r2SCAN+U gives monoclinic manganese molybdate (MnMoO4) [C2/m] a density ρ of 4.44 g/cm^3 and an energy above the convex hull of competing phases of 28 meV per atom. Experimentally, it has a density of 4.05 g/cm³ (α, 297 K, pycnometry).
DFT-r2SCAN gives monoclinic Ag3AuRu2(SO4)6 [C2/m] a density ρ of 4.60 g/cm^3, an energy above the convex hull of competing phases of 29 meV per atom, a cohesive energy (E_coh) of 4.15 eV per atom and an electronic density of states at the Fermi level N(E_F) of 0.11 per eV per atom.
DFT-r2SCAN predicts that SrNdAlGeO6 [R3] has a density ρ of 6.56 g/cm^3 and an energy above the convex hull of competing phases of 31 meV per atom.
DFT-r2SCAN predicts that monoclinic YZr2Ta3C6 [C2/m] has a density ρ of 9.93 g/cm^3, an energy above the convex hull of competing phases of 6 meV per atom, a cohesive energy (E_coh) of 7.87 eV per atom and an electronic density of states at the Fermi level N(E_F) of 0.24 per eV per atom.
DFT-r2SCAN predicts that TiWMn2Fe2Si2 [I-42d] has a density ρ of 9.11 g/cm^3, an energy above the convex hull of competing phases of 91 meV per atom and a cohesive energy (E_coh) of 5.02 eV per atom.
DFT-r2SCAN predicts that rhombohedral Nb12WC13 [R-3] has a density ρ of 8.31 g/cm^3, an energy above the convex hull of competing phases of 38 meV per atom, a cohesive energy (E_coh) of 7.65 eV per atom and an electronic density of states at the Fermi level N(E_F) of 0.36 per eV per atom.
DFT-r2SCAN predicts that orthorhombic Ca4H5(NH)(NH2) [Pmc2_1] has a density ρ of 1.89 g/cm^3, an energy above the convex hull of competing phases of 87 meV per atom and a cohesive energy (E_coh) of 3.26 eV per atom.
DFT-r2SCAN gives trigonal AlSi2C2N [P3m1] a density ρ of 3.23 g/cm^3, an energy above the convex hull of competing phases of 41 meV per atom and a cohesive energy (E_coh) of 6.19 eV per atom.
DFT-r2SCAN predicts that hexagonal Ac3VO7 [P6_3] has a density ρ of 7.73 g/cm^3 and a cohesive energy (E_coh) of 6.61 eV per atom.
DFT-r2SCAN predicts that Mn8Co13Sb8 [R3m] has a density ρ of 8.83 g/cm^3, an energy above the convex hull of competing phases of 24 meV per atom, a cohesive energy (E_coh) of 3.86 eV per atom and an electronic density of states at the Fermi level N(E_F) of 0.28 per eV per atom.
r2SCAN+rVV10 gives hexagonal CsTa7Mo2N10 [P-6m2] a density ρ of 12.72 g/cm^3, an energy above the convex hull of competing phases of 133 meV per atom, a cohesive energy (E_coh) of 7.04 eV per atom and an electronic density of states at the Fermi level N(E_F) of 0.06 per eV per atom.
HSE06+D3 gives orthorhombic Pr2SeS2 [Pnma] a density ρ of 5.83 g/cm^3.
r2SCAN+rVV10 gives cubic NaCuTe [P2_13] a density ρ of 4.58 g/cm^3 and a cohesive energy (E_coh) of 3.06 eV per atom.
r2SCAN+rVV10 predicts that monoclinic CsW2O6F [C2] has a density ρ of 6.44 g/cm^3, an energy above the convex hull of competing phases of 0 meV per atom and a cohesive energy (E_coh) of 6.07 eV per atom.
DFT-r2SCAN gives K2MoO4 [Fd-3m] a density ρ of 3.24 g/cm^3, an energy above the convex hull of competing phases of 40 meV per atom and a cohesive energy (E_coh) of 4.91 eV per atom. In experiments on K2MoO4 (monoclinic, C2/m), the density is 3.105 g/cm³ (X-ray powder diffraction).
DFT-r2SCAN predicts that orthorhombic Li7Ti16N24 [Cmmm] has a density ρ of 4.29 g/cm^3, an energy above the convex hull of competing phases of 49 meV per atom, a cohesive energy (E_coh) of 5.85 eV per atom and an electronic density of states at the Fermi level N(E_F) of 0.13 per eV per atom.